{"compound": "Ga2MgSc3", "space_group": "P-3m1, No. 164", "method": "r2SCAN", "formation energy [eV per atom]": -0.5}
{"compound": "Y(HCO2)3", "space_group": "R3m", "method": "r2SCAN", "bulk over shear modulus": 2.41, "longitudinal sound speed [km/s]": 6.84, "transverse sound speed [km/s]": 3.54, "mean sound speed [km/s]": 3.96, "Debye temperature [K]": 557, "minimum lattice thermal conductivity [W/(m K)]": 1.7}
{"compound": "AgCa", "space_group": "Pm-3m, No. 221", "method": "r2SCAN", "states at the Fermi level per eV per atom of its element (Ca 3d)": 0.84, "states at the Fermi level per eV per atom of its element (Ag 4d)": 0.030}
{"compound": "Pd3Pt3Zn2", "space_group": "Pmmm", "method": "r2SCAN", "volume [Å³ per atom]": 15}
{"compound": "AlBNi3Y", "space_group": "P6/mmm, No. 191", "method": "r2SCAN", "mean Bader charge (Y) [e]": 1.67, "mean Bader charge (Ni) [e]": -0.90, "mean Bader charge (Al) [e]": 1.40, "mean Bader charge (B) [e]": -0.35}
{"compound": "CoNb", "space_group": "Pnma, No. 62", "method": "r2SCAN", "interband ε2 (0.5 eV)": 76, "interband ε2 (0.75 eV)": 55, "interband ε2 (1 eV)": 47, "interband ε2 (1.25 eV)": 42, "interband ε2 (1.5 eV)": 40, "interband ε2 (2 eV)": 36}
{"compound": "Fe2Ir5Ru2", "space_group": "C2/m, No. 12", "method": "r2SCAN", "states at the Fermi level per eV per atom of its element (Fe 3d)": 0.57, "states at the Fermi level per eV per atom of its element (Ru 4d)": 0.92, "states at the Fermi level per eV per atom of its element (Ir 5d)": 0.66}
{"compound": "Ag5BiSe4", "space_group": "C2/m, No. 12", "method": "r2SCAN", "energy above hull [meV/atom]": 68, "cohesive energy [eV/atom]": 2.81, "density [g/cm³]": 7.68, "formation energy with spin-orbit coupling [eV/atom]": -0.112}